compound; space group; system; lab value; method; remark; result
monoclinic GeSi3; Cm; substitutional antimony impurity at the silicon site (SbSi) (site 6 of 9), substitution level 1/18; -; PBE; doubtful: it includes the strain energy of another functional's geometry; energy of substitution 1.02 eV
trigonal Pt3SSe5; P31m; two-dimensional crystal, 3L; -; HSE06; doubtful; electron affinity 4.90 eV
trigonal Zn2BeSSe2; P3m1; (11-20) facet, thickness t = 5.7 Å; -; PBEsol+D3(BJ); -; electron affinity 3.85 eV
trigonal AlGa3N4; P3m1; substitutional germanium impurity at the nitrogen site (GeN) (site 3 of 4), substitution level 1/16; -; PBE; doubtful: it includes the strain energy of another functional's geometry; energy of substitution 5.19 eV
beta-Ga2O3; C2/m; (100) surface, 11.9 Å film; bulk Ga2O3 (β, C2/m): smallest direct gap 4.9 eV (ARPES); HSE06@PBE; -; calculated lowest direct bandgap 3.952 eV
monoclinic Zn4CdMgO6; Cm; -; -; PBE; -; formation energy from the elements -1.54 eV per atom
SnSi7Ge8; I-4m2; neutral H interstitial, 32-atom cell; -; PBE; doubtful; "total spin moment ms of the cell 0.221 μB; largest single-site spin moment (m_max) 0.031 μB"
trigonal Mo2W2Se7Te; P3m1; substitutional indium impurity at the molybdenum site (InMo) (next to 6 Se), substitution level 1/6; -; PBE+D3(BJ); doubtful: the moment doesn't fit the electron count, so bands are partly filled on this k-mesh; "total spin moment ms of the cell 0.706 μB; largest single-site spin moment (m_max) 0.192 μB"
NbTiO4; -; (100)-oriented film, ~13 Å slab cut parallel to {110} of the tetragonal parent structure, with S occupying the outermost O sites; -; PBEsol; -; "⟨dNN⟩ 1.971 Å; vertical distance between the top and bottom atoms 14.07 Å; nearest-neighbour separation between a substitutional atom and the host film 2.283 Å"
MgO; Fm-3m; (110) surface, 4.5 Å film; MgO (Fm-3m): ionisation energy 6.7 eV (MIES); LAK; -; E_vac − E_VBM 4.70 eV
monoclinic Al6WZr; C2/m; neutral interstitial hydrogen atom (H(i)), biaxial ε∥ = +1% on (001) ≡ {101}_tet, 24 atoms/cell, μi from the pure elements; -; PBE; doubtful: it includes the strain energy of another functional's geometry; energy of formation 0.53 eV
trigonal Ga4CaBaP4; P-3m1; (11-20) facet, thickness t = 3.9 Å; -; r2SCAN; -; calculated lowest direct bandgap 0.966 eV
GaBi; -; (110) film, about 9 Å thick, with Sb for the outermost Bi; -; HSEsol; -; E_vac − E_VBM 4.77 eV
rhombohedral CuAl; R-3m; (10-10) facet, thickness t = 5.6 Å; -; PBEsol; doubtful: it includes the strain energy of another functional's geometry; surface energy γ 1.44 J m-2
SrTiO3; P4/mbm; -; SrTiO3 (Pm-3m): density 5.123 g/cm³ (298 K); PBEsol; -; "a-axis lattice constant 5.510 Å; unit cell dimension c 3.896 Å; volumetric mass density 5.153 g cm⁻³; ⟨dNN⟩ 2.108 Å; average distance from Ti to its 6 nearest neighbors 1.948 Å"
hexagonal Al6YLa; P-6m2; (11-20) facet, thickness t = 12.9 Å; -; PBEsol; -; "⟨dNN⟩ 2.825 Å; distance between the top and bottom atomic planes of the slab 12.28 Å; minimum interatomic distance 2.712 Å"